Crystal & Case & Method & Remark & Result \\
\hline
amorphous In-Ga-Zn-O (In:Ga:Zn = 1:3:6) & O atom (neighbours Ga at 1.86 Å (which has 4 O), Zn at 1.95 Å (4 O), Zn at 2.00 Å (3 O), Zn at 2.24 Å (4 O); 2.69 Å from the defect) at an O vacancy (charge 0; the missing O was bonded to 4 Zn; nearest metals Zn at 1.6 Å, Zn at 1.7 Å, Zn at 1.8 Å, Zn at 1.9 Å and Zn at 2.7 Å), 1 eV line broadening, absolute energy scale set by the measured peak of ZnO & LAK with a full core hole on r²SCAN geometries & such values missed their lab check; a learned potential made the glass & O K-edge onset energy (σ = 0.25 Mb) 532.07 eV; center of mass of the O K-edge XAS spectrum between 528 and 548 eV 538.47 eV; O K-edge XAS peak position (1st of 3 peaks) 534.7 eV; absorption peak position E_peak at the O K edge (peak 2 of 3) 538.0 eV; energy of the 3rd of 3 peaks in the O K-edge XAS spectrum 542.6 eV \\
amorphous Si3N4 with 4.3 NH2 and 4.3 NH per nm², carrying the product of Ru(dmbd)(CO)3 → Ru(dmbd)(CO)2* + CO & H2 adsorbed, 1.16 nm² of surface per supercell & r²SCAN+rVV10 & not checked against measurements; one patch of a glass that a learned potential made; the slab has a lower form & ΔE_ads for the molecularly adsorbed state (negative = stable) -0.08 eV \\